Computed values

AgMg2AlSe4 in I-42m
functional: r2SCAN+rVV10
B/G ratio: 3.23
compressional wave velocity: 4.36 km s⁻¹
transverse speed of sound: 2.04 km s⁻¹
average acoustic velocity: 2.30 km s⁻¹
Debye characteristic temperature: 234 K
minimum lattice thermal conductivity: 0.55 W m⁻¹ K⁻¹

Zr4ReZn3 in P4/mmm
functional: r2SCAN meta-GGA
mean atomic volume: 18.3 Å³ per atom

CaBeTeO5 in C2/c
functional: r2SCAN meta-GGA
hull distance: 15 meV atom⁻¹
atomisation energy per atom: 5.00 eV atom⁻¹
density: 4.70 g/cm3
E_form (SOC): -2.195 eV atom⁻¹

Ti2WGe6 in C222
functional: r2SCAN meta-GGA
formation enthalpy: -0.23 eV atom⁻¹

ScNb4Te8 in P63/mmc
functional: HSE06 hybrid DFT
calculated band gap including spin-orbit coupling: 0.00 eV

Be2(BO3)(OH)·H2O in P1
functional: r2SCAN with spin–orbit coupling
hole-band spin splitting: 0.00 meV
conduction-electron spin splitting: 0.00 meV

PuAl2Si2 in Imma
functional: r2SCAN meta-GGA
mean atomic volume: 16.9 Å³ per atom

MnCmOTe2 in C2/m
functional: r2SCAN meta-GGA
manganese 3d occupation number per atom: 5.4
manganese 3d band centre (filled states only, Fermi level at zero): -3.37 eV
per-atom curium 6d orbital population (occupied states): 1.6
mean energy of the occupied curium 6d states measured from E_F: -4.30 eV
per-atom curium 5f orbital population (occupied states): 7.1
mean energy of the occupied curium 5f states measured from E_F: -3.14 eV

Sr2PdPt in P21/m
functional: r2SCAN meta-GGA
4d-projected local density of states at the Fermi level per eV per strontium atom: 0.14
4d-projected local density of states at the Fermi level per eV per palladium atom: 0.061
5d-projected local density of states at the Fermi level per eV per platinum atom: 0.11

MoSeS3Cl in P-1
functional: r2SCAN+rVV10
electron effective mass in a direction tilted 8 degrees from the a axis: 0.58 m_0
electron effective mass m_e* (18° off the b-axis): 1.8 m_0
effective mass of electrons at an angle of 9° to the normal of the ab plane: 5.7 m_0

Rb2NaCu2F7 in I4/mmm
functional: HSE06 hybrid DFT
calculated direct band gap: 3.66 eV

Mg3Ir2Si in Fd-3m
functional: r2SCAN meta-GGA
average Bader volume per Mg atom: 6.5 Å3
average Bader volume per Ir atom: 32.9 Å3
average Bader volume per Si atom: 11.9 Å3